Simulation summary

compound, system, functional, remark, (+1/0) charge transition level above the a-ZrO₂ VBM [eV]
O vacancy near the amorphous ZrO₂/amorphous Al₂O₃ interface, "at a depth of 1.9 Å in amorphous Al₂O₃ from interface 1, 3-fold coordinated by Al", r2SCAN meta-GGA, one site in one model; a metastable level in HSE06; includes a wider rearrangement of the stack; not converged with the cell's size; the same calculation in HSE06 missed its lab check, 2.46